{"formula": "Ta4VMn5(101)", "sg": "P4/mmm", "case": "11.7 Å film", "xc": "DFT-HSE06", "computed VBM–CBM gap [eV]": 0.00}
{"formula": "Rb2NiF4", "sg": "I4/mmm", "xc": "r²SCAN+rVV10", "largest local spin magnetic moment μ_spin [Bohr magnetons]": 1.723}
{"formula": "NaLiZnO2(100)", "sg": "C2/m", "case": "21.1 Å film", "xc": "SCAN+rVV10", "electron affinity [eV]": 2.01}
{"formula": "YLuO3(0001)", "sg": "R-3", "case": "9.9 Å film", "xc": "DFT-HSE06", "computed VBM–CBM gap [eV]": 3.53}
{"formula": "Si", "sg": "Ia-3", "case": "Cr_Si, 1 in 64", "xc": "DFT-PBEsol", "substitution energy [eV]": 1.46}
{"formula": "D019 WCo3", "xc": "HSEsol", "D(E) averaged from about 0.4 eV below to about 0.4 eV above EF [states/eV per atom]": 0.343, "spin polarisation in the vicinity of the Fermi level [%]": 9.90, "largest local spin magnetic moment μ_spin [Bohr magnetons]": 1.080}
{"formula": "TaCoAl2", "sg": "P4/mmm", "case": "neutral Al_Co, 32-atom cell", "xc": "DFT-HSE06", "D(E) averaged from about 0.4 eV below to about 0.4 eV above EF [states/eV per atom]": 0.259, "spin polarisation in the vicinity of the Fermi level [%]": -7.25, "total magnetization of the cell [Bohr magnetons]": 6.963, "largest local spin magnetic moment μ_spin [Bohr magnetons]": 1.287}
{"formula": "Ba2IrO3", "sg": "Immm", "xc": "DFT-PBEsol", "incompressibility [GPa]": 112}
{"formula": "Mg4MnSTe4", "sg": "I-4", "case": "(100) surface, 14.7 Å film", "xc": "DFT-r2SCAN", "total magnetic moment per atom [μ_B/atom]": 0.50}
{"formula": "PtNiF2(11-20)", "sg": "R-3m", "case": "8.4 Å film", "xc": "r²SCAN+rVV10", "surface formation energy [J m-2]": 0.89}
{"formula": "HfW2TiSi4", "sg": "Pm", "case": "Al_Si (site 1 of 4), 1 in 16", "xc": "DFT-r2SCAN", "unit-cell edge length a [Å]": 4.899, "cell length b [Å]": 4.006, "c-axis length [Å]": 6.153, "average distance from the dopant site to its 10 nearest neighbors [Å]": 2.664, "lattice volume change on a per-atom basis [%]": 0.529}
{"formula": "Ca2FeSbO6", "sg": "P21/c", "case": "neutral Sb-on-Fe antisite, 40-atom cell, from the pure elements", "xc": "GAM", "remark": "not the ground state; doubtful: it includes the strain energy of another functional's geometry", "E_form [eV]": 0.54}
{"formula": "Ta4W5", "sg": "P-3m1", "xc": "EAM (force field)", "remark": "without LO-TO splitting", "maximum zone-center phonon frequency (no LO-TO splitting) [cm⁻¹]": 187}
{"formula": "Al2CO", "sg": "I-42d", "case": "(110) surface, 6.2 Å film", "xc": "SevenNet-l3i5+D3(BJ) (machine-learned potential)", "surface formation energy [J m-2]": 2.09}
{"formula": "Hf3FeCo2", "sg": "P-3m1", "case": "neutral Co vacancy (site 3 of 3), 36-atom cell, from the pure elements", "xc": "PET-OMat-S (machine-learned potential)", "E_form [eV]": 1.31}
{"formula": "In2Ga2PSb3", "sg": "P3m1", "case": "neutral P_In (next to 4 Sb), 32-atom cell, from the pure elements", "xc": "optB88-vdW", "remark": "doubtful: it includes the strain energy of another functional's geometry", "E_form [eV]": 1.15}
{"formula": "Ti2Rh", "sg": "I4/mmm", "case": "Ca_Rh, 1 in 9", "xc": "r²SCAN+SOC", "D(E) averaged from about 0.4 eV below to about 0.4 eV above EF [states/eV per atom]": 0.732}
{"formula": "TiAu4", "sg": "C2/m", "case": "Ge_Au, 1 in 24", "xc": "r²SCAN+SOC", "remark": "doubtful: it includes the strain energy of another functional's geometry", "substitution energy [eV]": 1.39}
{"formula": "CdHg3Te4", "sg": "R3m", "case": "neutral H interstitial, 32-atom cell, from the pure elements", "xc": "DFT-PBEsol", "remark": "doubtful", "E_form [eV]": 1.11}
{"formula": "Cr3N", "sg": "P312", "case": "neutral He interstitial, 24-atom cell, N-rich", "xc": "PET-MAD-S 1.6 (machine-learned potential)", "E_form [eV]": 3.14}
{"formula": "ordered Sn0.2Si0.8C", "sg": "Cm", "case": "neutral Sn_i, 30-atom cell, from the pure elements", "xc": "DFT-PBEsol", "E_form [eV]": 11.66}
{"formula": "Sr2Au(001)", "sg": "Pnnm", "case": "11.2 Å film", "xc": "optB88-vdW", "vacuum work function [eV]": 2.92}
{"formula": "ScBr3", "case": "O_Br in a sheet, 1 in 24", "xc": "DFT-HSE06", "vacuum work function [eV]": 7.97}
{"formula": "ordered Ga0.8Al0.2P(11-20)", "sg": "R3m", "case": "3.8 Å film", "xc": "HSEsol", "ionization potential [eV]": 6.19}
{"formula": "MgCd2Zn2Se5(11-20)", "sg": "R3m", "case": "8.3 Å film", "xc": "DFT-HSE06", "electron affinity [eV]": 3.74}
{"formula": "Ga6Al2AsSb7", "sg": "P3m1", "case": "neutral As-on-Al antisite (site 1 of 2), 48-atom cell", "xc": "HSE12s", "computed HOMO-LUMO gap [eV]": 0.000}
{"formula": "B2 VRu", "case": "Cr_V, 1 in 16", "xc": "DFT-r2SCAN", "D(E) averaged from about 0.4 eV below to about 0.4 eV above EF [states/eV per atom]": 0.963, "spin polarisation in the vicinity of the Fermi level [%]": 56.37, "total magnetization of the cell [Bohr magnetons]": 14.4, "largest local spin magnetic moment μ_spin [Bohr magnetons]": 3.143}
{"formula": "Rb6Ag3Cr3Se2Cl16", "sg": "P1", "case": "far pair", "xc": "HLE17", "largest local spin magnetic moment μ_spin [Bohr magnetons]": 3.257}
{"formula": "Hf3CoGe2(001)", "sg": "Pnma", "case": "10.3 Å film", "xc": "DFT-HSE06", "D(E) averaged from about 0.2 eV below to about 0.2 eV above EF [states/eV per atom]": 0.487}
{"formula": "InBSb2", "sg": "P3m1", "xc": "DFT-r2SCAN", "formation enthalpy [eV per atom]": 0.37}
{"formula": "BaInBi4", "sg": "F-43m", "case": "Sb substituting for Bi, 6.25% Sb", "xc": "DFT-r2SCAN", "remark": "doubtful: the cells may differ in a second way, such as a distortion that only some of them made, so their differences needn't come from the stated change", "unit-cell edge length a [Å]": 9.483, "average distance from the dopant site to its 6 nearest neighbors [Å]": 3.204, "lattice volume change on a per-atom basis [%]": 0.364}
{"formula": "ordered Zr0.25Ti0.75O2", "sg": "P-4m2", "case": "neutral Vac_Ti (site 1 of 2), 48-atom cell", "xc": "DFT-HSE06", "computed HOMO-LUMO gap [eV]": 0.775, "total magnetization of the cell [Bohr magnetons]": 4, "largest local spin magnetic moment μ_spin [Bohr magnetons]": 0.825}